Computed values

| crystal | space group | system | method | remark | result |
|---|---|---|---|---|---|
| Ti6NiBi2 | P31m | neutral O interstitial, 27-atom cell | HSEsol | - | density of states N(E) averaged over approximately EF ± 0.4 eV 0.574 states/eV per atom |
| ordered Co3Al1.5Ga2.5 | Pm, No. 6 | - | PBEsol | - | atomic volume 13 Å³/atom |
| TiV5Sb2 | P-4m2, No. 115 | - | PBEsol | - | density of states N(E) averaged over approximately EF ± 0.4 eV 1.118 states/eV per atom |
| Hf3Ge2 | P4/mbm, No. 127 | In_Hf center (4-fold site), 1 of 18 replaced | SevenNet-0 (machine-learned potential) | - | energy of substitution 1.2 eV |
| Ga6Al2N5P3 | Cm, No. 8 | - | r2SCAN | - | lattice parameter along the a axis 12.77 Å; unit-cell parameter b 3.409 Å; unit-cell edge length c 11.79 Å |
| ordered CdS0.5Te0.5(100) surface | Pmn21, No. 31 | 13.1 Å thick film | PBEsol+D3 | - | valence band maximum below the vacuum level 5.6 eV |
| ruthenium monoboride (RuB) | P63/mmc, No. 194 | (10-10)-oriented surface, 9.8 Å thick film | SevenNet-l3i5 (machine-learned potential) | - | surface energy σ 2.2 J/m² |
| BaSr7Ti8O24 | Pm-3m, No. 221 | - | TPSS | - | calculated max. energy gap near EF 1.923 eV; calculated electronic gap between occupied and empty levels 1.923 eV |
| TlGeF2Br | P-1, No. 2 | V_Br[0] center, periodic cell with 30 atoms | LDA | - | net magnetic moment of the simulation cell (spin only) 1 μB; maximum site-projected spin moment 0.654 μB |
| Ag3Ga2 | R-3 | (10-11) surface, 12.0 Å film | MS-PBEl | - | work function 4.2 eV |
| LiAgAl2S4 | I-4, No. 82 | V_Al[0] center (site 2 of 2), periodic cell with 32 atoms | r2SCAN | - | mean radial displacement of the defect's first coordination shell (positive outward) -0.007 Å; max. displacement of host atoms 0.255 Å |
| Ca3AuIn3Ge2 | P-62m | (10-10) surface, 6.3 Å film | HSE06 | doubtful: it includes the strain energy of another functional's geometry | surface energy σ 0.9 J/m² |
| Hf2FeIr2CoGa2 | P-4m2, No. 115 | - | HSE06 | - | density of states N(E) averaged over approximately EF ± 0.4 eV 0.119 states/eV per atom; spin polarisation of the electronic states near the Fermi level 85.80 %; maximum site-projected spin moment 1.594 μB |
| Hf2Sn2PtSe10 | - | sheet | HSE06 | - | conduction band minimum below the vacuum level 4.8 eV |
| Ag5InSn2 | I4/mmm, No. 139 | Si_In center, 1 of 4 replaced | r2SCAN | - | density of states N(E) averaged over approximately EF ± 0.4 eV 0.301 states/eV per atom |
| Sc2HfP2 | P4/mbm, No. 127 | - | AM05 | - | density of states N(E) averaged over approximately EF ± 0.4 eV 0.700 states/eV per atom |
| LaFe2AlO6(100) surface | Imm2, No. 44 | 8.4 Å thick film | HSE06 | - | calculated energy band gap 2.1 eV |
| Ge3Sb2SeTe5 | Cm, No. 8 | Ge_Te[0] center (site 1 of 5), 33-atom supercell, referenced to the pure elements | r2SCAN+SOC | doubtful: it includes the strain energy of another functional's geometry | formation energy 0.9 eV |
| Cu2ZrTe3 | C2/m | Bi substituting for Te (next to 2 Cu and 2 Zr), 1 in 12 | r2SCAN+SOC | doubtful: it includes the strain energy of another functional's geometry | energy of substitution 1.7 eV |
| YInSe2(11-20) surface | R3m, No. 160 | 6.1 Å thick film | PBEsol | - | conduction band minimum below the vacuum level 3.3 eV |
| PtF3 | P321 | - | r2SCAN-L | - | density of states N(E) averaged over approximately EF ± 0.4 eV 0.393 states/eV per atom |
| fcc nickel | - | Sc_Ni center, 1 of 27 replaced | r2SCAN | - | lattice parameter along the a axis 3.508 Å; mean distance between the dopant and its 12 nearest neighbours 2.521 Å; lattice volume change on a per-atom basis 2.509 % |
| Cs2PtF4Cl2 | I4/mmm, No. 139 | - | PBEsol | - | lowest optical phonon frequency at Γ (imaginary shown as negative) 29.35 cm⁻¹; average high-frequency dielectric constant 2.837; direction-averaged n(0) 1.685 |
| CoPd2(001) surface | Immm, No. 71 | 12.1 Å thick film | BEEF-vdW | - | total magnetic moment per atom 0.9 μ_B/atom |